Computed values

Compound, Symmetry, Case, Theory, Remark, Result
the reaction MoO2Cl2* → MoOCl2* + O* on Si-terminated Mo3Si(110), -, -, r²SCAN+rVV10//rev-vdW-DF2, the same calculation in rev-vdW-DF2 missed its lab check; it probably has a faster way to split, energy barrier for the surface reaction from the adsorbed initial state 0.72 eV; transition-state energy referenced to the vapor-phase reactant -2.47 eV
α-quartz SiO2, P3_221, "interstitial Fe atom, net spin 3 μB at charge -1 and 2 μB at charge -2, in a metastable form at charge -1", r²SCAN, -, ΔQ (-1/-2) 4.48 amu^½ Å; ΔR_max between charge states -1 and -2 0.47 Å